DFT results

formula & system & functional & remark & result \\
\hline
wurtzite AlN & C$_\text{Al}$, neutral, 1 unpaired electron, C relaxed off the site, averaged over directions & r2SCAN + T-matrix and Boltzmann transport & this method missed its lab check; leaves out scattering by the defect's spin or reorientation & threshold defect concentration (lowering the lattice thermal conductivity at 300 K by 10%) 1e+19 cm⁻³; threshold defect concentration (lowering the lattice thermal conductivity at 300 K by 50%) 1.5e+20 cm⁻³ \\
a single Mo adatom on two layers of pseudomorphic Ag on W(110) & - & transition-state theory on RPBE with r2SCAN+rVV10's prefactor & not checked against measurements; the added element's arrangement is assumed; the prefactor is assumed, and may be tenfold off & rate per path of exchange with a surface atom (25 °C) 59000 s⁻¹; rate per path of exchange with a surface atom (100 °C) 1.9e+06 s⁻¹; rate per path of exchange with a surface atom (250 °C) 1e+08 s⁻¹; rate per path of exchange with a surface atom (400 °C) 9.4e+08 s⁻¹ \\